rhombohedral GaInZnO4 (No. 160), Hf at the Ga position, ordered approximant, net defect charge +1 e, 1×10²⁶ defects/m³, e-ph scattering omitted
functional: HSE06 (partly with r2SCAN force constants) + T-matrix and Boltzmann transport
remark: the same calculation in r2SCAN missed its lab check on dopants that give free carriers; the defect's scattering is probably a little low; the real, disordered material conducts heat much less well
lattice thermal conductivity at 300 K (perpendicular to c): 23.5 W/(m K)
lattice thermal conductivity at 300 K (along c): 17.5 W/(m K)